Simulation summary

r²SCAN gives Au2CdPt2 (space group No. 166) a shear modulus G of 37 GPa and a Young's modulus of 103 GPa.

r²SCAN gives Co3CuGe4 (space group No. 146) a shear modulus G of 55 GPa and a Young's modulus of 146 GPa.

r²SCAN predicts that N3O2Sc5 (space group No. 12) has a shear modulus G of 154 GPa and a Young's modulus of 369 GPa.

r²SCAN predicts that CuGePS (space group No. 29) has a shear modulus G of 47 GPa and a Young's modulus of 118 GPa.

r²SCAN predicts that KNbO3 (space group P-1) has a shear modulus G of 23 GPa and a Young's modulus of 60 GPa.

r2SCAN+D4 predicts that Bi2O3 (space group No. 129) has a shear modulus G of 32 GPa and a Young's modulus of 80 GPa. Experiment gives Bi2O3 (β (tetragonal)) a Young's modulus of 90 GPa (490 nm film on fused quartz, (021) oriented, nanoindentation).

r²SCAN gives GeKPd2 (space group No. 194) a shear modulus G of 16 GPa and a Young's modulus of 43 GPa.

r²SCAN gives BeGeLa (space group No. 194) a shear modulus G of 68 GPa and a Young's modulus of 159 GPa.

r2SCAN+rVV10 gives Se3SnTh (space group No. 63) a shear modulus G of 27 GPa and a Young's modulus of 70 GPa.

r²SCAN predicts that La2Zn2O5 (space group Ima2) has a shear modulus G of 50 GPa and a Young's modulus of 133 GPa.

r2SCAN+U gives Cd2CoO6Te (space group No. 14) a shear modulus G of 59 GPa and a Young's modulus of 158 GPa.

r²SCAN gives Ba2O4Th (space group No. 55) a shear modulus G of 39 GPa and a Young's modulus of 102 GPa.

r²SCAN predicts that ordered Mg0.75Hg0.25S (space group No. 215) has a shear modulus G of 19 GPa and a Young's modulus of 52 GPa.

r2SCAN+rVV10 predicts that Ba5Bi2Te2 (space group R-3m) has a shear modulus G of 12 GPa and a Young's modulus of 31 GPa.

r²SCAN gives CdRhSn (space group No. 38) a shear modulus G of 45 GPa and a Young's modulus of 119 GPa.

r²SCAN predicts that CeNa2O3 (space group No. 15) has a shear modulus G of 37 GPa and a Young's modulus of 94 GPa.